| crystal | case | method | mean density of states in a window of roughly ±0.4 eV centred on EF [states/eV per atom] |
|---|---|---|---|
| C11b AlCr2 | Nb at the Al position, substituted fraction x = 1/9 | BLYP | 0.779 |